When a neutral zirconium-on-tin antisite in Zr5AlSn2 (C2/c) (vs. pure elements, 32 atoms/cell) is calculated with optB88-vdW (remark: doubtful: it includes the strain energy of another functional's geometry), the formation energy E_f is 2.1 eV.
When a neutral palladium monovacancy (site 2 of 5) in MgMnPd14 (P4/mmm) (vs. pure elements, 32 atoms/cell) is calculated with PBEsol, the formation energy E_f is 1.4 eV.
When a neutral As interstitial in Pa3As4 (I-43d) (28-atom cell, As-rich) is calculated with HSE06 (remark: doubtful: it includes the strain energy of another functional's geometry), the formation energy E_f is 2.1 eV.
We ran PBEsol on a neutral Ag-on-Y antisite in Mg3Y3AgCuZn (P-6) (27-atom cell, from the pure elements) and found that its formation energy E_f is 1.1 eV.
We ran PBEsol on a neutral phosphorus monovacancy in ordered Cs0.5K0.5CdP (P-3m1) (vs. pure elements, 24 atoms/cell) and found that its formation energy E_f is 2.2 eV.
When a neutral Ge vacancy (site 3 of 11) in Ge11Si (Pm) (48-atom cell, Si-rich) is calculated with MACE-MPA-0 (machine-learned potential), the formation energy E_f is 1.8 eV.
When a neutral zirconium-on-ruthenium antisite in Zr2RuGe2 (P4/mbm) (vs. pure elements, 30 atoms/cell) is calculated with HSE06 (remark: doubtful: it includes the strain energy of another functional's geometry), the formation energy E_f is 2.0 eV.
We ran HSE06 on a neutral native thallium interstitial in YTlGeBr6 (P312) (vs. pure elements, 27 atoms/cell) and found that its formation energy E_f is 1.6 eV.
We ran PET-MAD-S 1.6 (machine-learned potential) on a neutral Hf-on-Mg antisite in MgSc2Hf (P4/mmm) (48-atom cell, from the pure elements) and found that its formation energy E_f is 1.0 eV.
We ran SevenNet-0 (machine-learned potential) on a neutral P-on-N antisite in Al8NP7 (P-4m2) (64-atom cell, from the pure elements) and found that its formation energy E_f is 0.5 eV.
When a neutral C interstitial in La4Pt (I4/m) (25-atom cell, from the pure elements) is calculated with MS0 (remark: doubtful: it includes the strain energy of another functional's geometry), the formation energy E_f is -0.1 eV.
We ran SevenNet-l3i5 (machine-learned potential) on a neutral H interstitial in HfCo4Zn8 (C2/m) (26-atom cell, from the pure elements) and found that its formation energy E_f is -0.3 eV.
When a neutral silicon-on-germanium antisite (next to 2 Ge and 2 Sn) in Sn5Ge5Si2 (Cm) (vs. pure elements, 36 atoms/cell) is calculated with optB88-vdW (remark: doubtful: it includes the strain energy of another functional's geometry), the formation energy E_f is 0.1 eV.
When a neutral Sc vacancy in MgSc2ZrO (P4/mmm) (40-atom cell, from the pure elements) is calculated with r²SCAN, the formation energy E_f is 1.8 eV.
When a neutral nitrogen-on-carbon antisite (site 1 of 2) in Nb3AlC2N2 (P3m1) (vs. pure elements, 32 atoms/cell) is calculated with HSE06 (remark: doubtful: it includes the strain energy of another functional's geometry), the formation energy E_f is -1.9 eV.
We ran PBEsol on a neutral F vacancy (2-fold site) in Ra2MgF6 (I4/mmm) (45-atom cell, from the pure elements) and found that its formation energy E_f is 6.5 eV.